{"compound": "ordered GaSe₀.₆₂₅Te₀.₁₂₅S₀.₂₅", "system": "2D sheet", "method": "HSE06@PBE", "remark": "doubtful", "electron affinity (EA) [eV]": 3.39}
{"compound": "ordered Ga₀.₅Al₀.₅N", "space_group": "#8", "system": "neutral missing Ga atom (VGa) (site 1 of 3), 36-atom supercell", "method": "r²SCAN", "net magnetic moment of the simulation cell (spin only) [Bohr magnetons]": 3, "highest spin magnetic moment among all atomic sites [Bohr magnetons]": 0.506}
{"compound": "K2PtCl6-type Rb₂TiCl₆", "system": "W incorporated on the Ti sublattice (WTi), site fraction 1/4", "method": "r²SCAN", "calculated maximum bandgap in the neighbourhood of the Fermi energy [eV]": 2.069, "calculated E_LUMO − E_HOMO [eV]": 0.000}
{"compound": "ordered Ta₀.₅Nb₀.₅Cl₄", "space_group": "#5", "method": "r²SCAN", "effective mass of electrons [m_e]": 2.31}
{"compound": "Cd₂HgS₂Te", "space_group": "#156", "system": "P incorporated on the S sublattice (PS) (next to 3 Cd and 1 Hg), site fraction 1/8", "method": "r²SCAN", "remark": "doubtful: the moment doesn't fit the electron count, so bands are partly filled on this k-mesh", "net magnetic moment of the simulation cell (spin only) [Bohr magnetons]": 0.554, "highest spin magnetic moment among all atomic sites [Bohr magnetons]": 0.082}
{"compound": "CuPt-ordered In₀.₅Al₀.₅P (11-20) surface", "system": "film thickness 8.0 Å", "method": "PBE+D3(BJ)", "remark": "doubtful: it includes the strain energy of another functional's geometry", "surface energy [J m⁻²]": 0.91}
{"compound": "CdZnSnO₄", "space_group": "#51", "method": "PW91", "remark": "doubtful: it includes the strain energy of another functional's geometry", "ΔE_f [eV per atom]": -1.43}
{"compound": "cubic Laves phase MgZn₂", "system": "neutral missing Zn atom (VZn), 24-atom supercell", "method": "GGA-PBE", "electronic density of states near the Fermi level (within about 0.4 eV) [states/eV per atom]": 0.294}
{"compound": "Cd2TeSe", "space_group": "P-4m2", "method": "r²SCAN", "volume [Å3/atom]": 31.9}
{"compound": "GaAlO3", "space_group": "R-3", "system": "(0001) surface, 17.9 Å film", "method": "GGA-PBE", "surface energy [J m⁻²]": 0.92}
{"compound": "Ti3HfCN3", "space_group": "R3m", "system": "(11-20) surface, 7.7 Å film", "method": "r²SCAN", "electronic density of states near the Fermi level (within about 0.2 eV) [states/eV per atom]": 0.373}
{"compound": "Sc₄AlRu₃", "space_group": "#229", "method": "GGA-PBE", "bulk modulus K [GPa]": 127}